Simulation summary

formula; space group; system; method; electron affinity (EA) [eV]
B2 KF; -; (110) surface, 9.0 Å thick; LDA; 0.94
LiTlCl4 (lithium thallium chloride); C2/m, #12; atomically thin sheet, 2-layer; TASK; 5.40
Pb2HgS2I2; C2/m; (010) surface, 6.6 Å film; HISS; 3.52
BaAl2Te4 (barium aluminum telluride); P4/nbm, #125; (100) surface, 4.2 Å thick; r2SCAN; 3.02